Compound  System  Method  Remark  Initial-state Zn 1s binding-energy shift (relative to its element's mean in the defect-free film) [eV]  Initial-state Zn 1s binding-energy shift (relative to the same atom without the defect) [eV]
a-InGaZnO (In:Ga:Zn = 1:1:4)  Zn atom (bonded to 4 O; 3.88 Å from the defect) at interstitial H (charge -1; as a hydroxyl; nearest metals Zn at 2.3 Å, Zn at 2.7 Å, Zn at 2.7 Å, Ga at 2.8 Å and In at 2.8 Å)  r²SCAN  not checked against measurements; a learned potential made the glass; metals trap two of the electrons, and in HSE06 such forms are almost never as stable as charge +1; includes a lasting rearrangement of the glass; without the cell's charged background, about 0.2 eV higher per unit of positive charge; with the core hole its sign may differ  0.18  0.23
a-InGaZnO (In:Ga:Zn = 5:1:6)  Zn atom (bonded to 5 O; 3.96 Å from the defect) at an O vacancy (charge +2; the missing O was bonded to 2 In and 2 Zn; nearest metals In at 2.2 Å, Zn at 2.5 Å, Zn at 2.5 Å, Zn at 2.9 Å and Zn at 3.2 Å)  r²SCAN  not checked against measurements; a learned potential made the glass; includes a lasting rearrangement of the glass; without the cell's charged background, about 0.2 eV higher per unit of positive charge; with the core hole its sign may differ  -0.87  -0.18
Ga-Zn-O in the amorphous phase (Ga:Zn at. ratio 1:2)  Zn atom (bonded to 3 O; to 4 O without the defect; 1.96 Å from the defect) at an O vacancy with one H 2.4 Å away (charge -1; as H on metal; the missing O was bonded to 1 Ga and 3 Zn; the metals nearest to the vacant site are Zn at 1.6 Å, Ga at 1.8 Å, Zn at 2.0 Å, Zn at 2.5 Å and Zn at 3.5 Å)  r²SCAN  not checked against measurements; a learned potential made the glass; metals trap two of the electrons, and in HSE06 such forms are almost never as stable as charge +1; without the cell's charged background, about 0.2 eV higher per unit of positive charge; with the core hole its sign may differ  0.63  0.30
amorphous In-Zn oxide (In:Zn = 1:3)  Zn atom (bonded to 3 O; to 4 O without the defect; 1.34 Å from the defect) at an O vacancy with one H 3.7 Å away (charge -1; as H on metal; the missing O was bonded to 4 Zn; the metals nearest to the vacant site are Zn at 1.3 Å, Zn at 1.7 Å, Zn at 1.7 Å, Zn at 2.8 Å and In at 3.3 Å)  r²SCAN  not checked against measurements; a learned potential made the glass; it may ionize in a larger cell; metals trap two of the electrons, and in HSE06 such forms are almost never as stable as charge +1; includes a lasting rearrangement of the glass; without the cell's charged background, about 0.2 eV higher per unit of positive charge; with the core hole its sign may differ  0.65  0.67